DFT results

Task: estimate the Boltzmann equation in r2SCAN+rVV10 result for Cs₂Zn₁₀P₃Br₁₃ (space group #8) (temperature: 300).
Answer: mean κ_lat at T = 300 K obtained by solving the phonon Boltzmann equation with r2SCAN force constants 0.31 W/(m·K), lattice thermal conductivity along the least conductive direction at 300 K (BTE, r2SCAN) 0.29 W/(m·K), κph anisotropy ratio (max/min, 300 K, r2SCAN-BTE) 1.12, mean relative phonon linewidth at 300 K (dispersion-corrected r2SCAN) 5.9 % and relative coherence contribution to the lattice thermal conductivity at 300 K (dispersion-corrected r2SCAN) 53 %